Simulation summary

* gaseous PtI3, name: platinum triiodide: ωB97M-V//ωB97X-D3(BJ) (remark: not checked against measurements; probably a little low, as the bonds to iodine come out too short) EA_vert 3.81 eV
* surface step SiFI3(ads) → SiI3(ads) + F(ads) on CsCl-structured RuSi(110) with mixed Ru/Si termination: rev-vdW-DF2 (remark: this method missed its lab check; only an estimate, as no saddle converged; further bonds break past the saddle) transition-state energy relative to the adsorbed reactant 0.38 eV, Ea,app (from the gas-phase reactant) -0.75 eV
* VCl3 in R-3, no. 148: rev-vdW-DF2 (remark: has imaginary modes; open d shells are described poorly without a U) minimum Cl-Cl distance 3.269 angstrom, minimum Cl-V distance 2.372 angstrom
* SiO2 (amorphous, low density), reaction Si-O + HF → Si-F + H-O of one molecule with one Si-O bond, for one 1.62 Å Si–O bond chosen for its low-energy transition state, attacked Si coordinated by 4 O, leaving O by 2 Si, Si–O–Si angle 129°: r2SCAN on r2SCAN+rVV10 geometries (remark: the same calculation in r2SCAN+rVV10 missed its lab check on reaction energies; the glass is a bond-switching model; the attacked bond doesn't fully break) energy of the product minus that of the free molecule plus the empty glass 0.03 eV
* ligand substitution reaction [Au(H2O)4]³⁺ + NH3 → [Au(NH3)(H2O)3]³⁺ + H2O in water: r2SCAN-D4/SMD//B3LYP-D4 with no outer waters (remark: the same calculation in ωB97M-V/SMD missed its lab check; the method's mean absolute error on like measurements is 8.8 log units) log10 of the association constant at 25 °C 22.6
* the gas-phase dissociative ionization e⁻ + MnH(CO)4 → MnH(CO)3⁺ + CO + 2 e⁻: PBE0-D3(BJ)//ωB97X-D3(BJ) (remark: not checked against measurements; a ground state's spin is unsure) thermodynamic threshold (T = 0 K) 8.74 eV
* β-Si3N4 (0001) surface without adsorbates, C atom (in CH3; bonded to 3 H, and to Si of the surface) of reacted CH4 (split into CH3 (on Si) and H (on N)), surface coverage 0.67 nm⁻²: HSE06 ΔSCF on r2SCAN+rVV10 geometries (remark: not checked against measurements; the surface is metastable, as it has a lower form; other products may be lower) C 1s binding energy shift relative to C bonded to 4 H in gas-phase CH4 -1.76 eV
* Si-doped InP (F-43m, 6.25% of P sites substituted, 1.2×10²¹ cm⁻³), regular array of uncharged dopant atoms, r2SCAN+rVV10-optimized cell of the undoped host, spin-orbit effects omitted: HSE06 on r2SCAN geometries (remark: this method missed its lab check) upward shift of the absorption onset energy 0.397 eV
* reduced-density amorphous InGaZnO4 (ρ = 5.24 g cm⁻³), O atom (bonded to 1 In, 1 Ga and 1 Zn; 3.63 Å from the defect) at interstitial H (charge -1; as a hydroxyl; nearest metals Ga at 2.5 Å, Zn at 2.5 Å, In at 2.7 Å, Zn at 3.0 Å and In at 3.1 Å): HSE06 on r2SCAN geometries (remark: such values missed their lab check; a learned potential made the glass; it may ionize in a larger cell; metals trap two of the electrons, and in HSE06 such forms are almost never as stable as charge +1; includes a lasting rearrangement of the glass) oxygen-17 quadrupolar coupling C_Q 4.75 MHz
* a-InGaZnO (In:Ga:Zn = 2:1:3), H atom (neighbours In at 1.73 Å (which has 5 O); nearest O at 2.32 and 2.42 Å) at interstitial H (charge -1; as H on metal; nearest metals In at 1.7 Å, Ga at 2.6 Å, Zn at 2.7 Å, Ga at 2.8 Å and Zn at 3.1 Å): HSE06 on r2SCAN geometries (remark: such values missed their lab check, which had only other elements; a learned potential made the glass; usually not the lowest form at this charge; includes a lasting rearrangement of the glass) ²H quadrupole coupling C_Q (eQV_zz/h) 0.060 MHz, asymmetry parameter of the nuclear quadrupole interaction 0.10
* c-C(CHC)CH(O)CHCCHCH/Ru(10-11): optB88-vdW//rev-vdW-DF2 (remark: the same calculation in rev-vdW-DF2 missed its lab check) E_f [CH4(g)/H2O(g)/H2(g) reference] 7.04 eV
* elementary step SiBr3N(CH3)2* + * → SiBr2N(CH3)2* + Br* on NbSi2(10-12) with Si termination: harmonic transition-state theory on rev-vdW-DF2 (remark: this method missed its lab check on barriers) log10 k_fwd (s⁻¹) at 200 °C 8.5, log10 k_fwd (s⁻¹) at 300 °C 9.3, log10 k_fwd (s⁻¹) at 400 °C 9.9, 300 °C reverse rate constant per site at unit coverages, log10(k/s⁻¹) -4.9, reactive sticking coefficient at 300 °C (log10) -2.6
* gas-phase dissociative ionization e⁻ + ZnEt2(NMe3) → ZnEt(NMe3)⁺ + C2H5 + 2 e⁻: r2SCAN-D4//ωB97X-D3(BJ) (remark: not checked against measurements) thermodynamic threshold (T = 0 K) 7.34 eV
* ZrN in Fm-3m, no. 225, vacancy-assisted Al migration, substituting for N, as a complex with a vacant N site: HSE06 on r2SCAN geometries (remark: not checked against measurements; a hybrid on so coarse a k-mesh is unreliable in a metal; activation energies built on it missed their lab check) 3D migration barrier 2.45 eV
* NMe3 adsorbed on bare Cu(111), coverage 1.14 per nm², intact: r2SCAN+rVV10 shortest bond length between an N atom of the adsorbate and an Cu atom of the surface 2.19 angstrom, largest change in C-N bond length on adsorption 0.023 angstrom
* the Σ41 (443)[1-10] symmetric tilt grain boundary in CsCl-type NiAl: r²SCAN distance from the center of the largest interstitial hole to the nearest nucleus 1.98 angstrom
* Co(CH3C(O)CHC(CH2)O)(acac) adsorbed on Al/Co-terminated CoAl(110), acac: acetylacetonate: rev-vdW-DF2 (remark: this method missed its lab check; the program warned about an electronic state) ΔEf [Co(s), CH4(g), H2O(g), H2(g) reference] 8.73 eV
* the reaction H2O* + Cl* → HCl* + OH* on Al-terminated θ-CuAl2(001): harmonic transition-state theory on r2SCAN+rVV10//rev-vdW-DF2 (remark: the same calculation in rev-vdW-DF2 missed its lab check on barriers) 300 °C reverse rate constant per site at unit coverages, log10(k/s⁻¹) 11.1
* Se + Sb system (two neutral atoms in free space), lowest-lying state found, measured from the free-atom dissociation limit: scalar-relativistic LDA (remark: not checked against measurements) energy relative to the separated atoms at R = 0.3 Å 10291.2 eV, energy relative to the separated atoms at R = 0.35 Å 6977.2 eV, energy relative to the separated atoms at R = 0.4 Å 4920.6 eV, energy relative to the separated atoms at R = 0.45 Å 3461.3 eV, energy relative to the separated atoms at R = 0.5 Å 2499.4 eV, energy relative to the separated atoms at R = 0.6 Å 1411.2 eV
* Cu3Al in Pmmn, Cu-Al divacancy, with the a axis shorter than b: RPBE + transition-state theory with r2SCAN vibrations (remark: the same calculation in r2SCAN missed its lab check on diffusion in compounds; its lowest form is 2 × Cu vacancy plus Cu on Al's site; a lower path may exist) log₁₀ of the defect's own diffusivity parallel to c (cm²/s, not multiplied by defect concentration) at 300 °C -9.3
* an isolated pair of neutral Si and Ta atoms, lowest electronic state found, head-on collision, by centre-of-mass energy: scalar-relativistic r2SCAN (remark: not checked against measurements) closest-approach distance at 300 eV 0.792 angstrom, closest-approach distance at 1000 eV 0.560 angstrom, closest-approach distance at 3000 eV 0.3913 angstrom
* perovskite-type SrTiO3 in which barium replaces 4 of the strontium atoms in 8 formula units, one quasi-random cell, (001) film at +1% biaxial strain, space group Ama2, pseudocubic axes a ≤ b, single domain at 0 K and fixed strain: LDA (remark: the same calculation in r2SCAN+rVV10 missed its lab check; for one orientation of the dopants; the cell is polar, so this may be a frozen ferroelectric's response; omits the quantum motion that keeps real SrTiO3 non-polar) effective out-of-plane k value over ±1 MV/cm 150, out-of-plane induced polarization at 1 MV/cm 13.16 μC/cm2, energy stored per unit volume at a through-thickness field of 1 MV/cm 5.65 J/cm³
* NbI3 in P6_3/mcm, no. 193: RPBE//rev-vdW-DF2 (remark: has imaginary modes; open d shells are described poorly without a U; only collinear orders in a small cell were searched) net magnetic moment per f.u. 0.00 Bohr magnetons, maximum local magnetic moment 1.06 Bohr magnetons
* aqueous Si-Br bond breaking on post-halogen-etch Si (Si(SiH3)3-Br cluster) with NH3 as the attacking species, extra explicit waters: 3, etchant: 1 M, mechanism: associative: ωB97M-V/C-PCM//B3LYP-D4 (remark: this method missed its lab check) ΔGRC relative to isolated reactants (T = 25 °C) 28.4 kJ mol⁻¹, activation free energy from the separated reactants to the first transition state (Si–N bond formation) at 25 °C 46.6 kJ mol⁻¹, G_rel of the intermediate (adduct, 25 °C, separated reactants as reference) -10.0 kJ mol⁻¹, G_rel of the product complex (25 °C, reference: infinitely separated reactants) -3.4 kJ mol⁻¹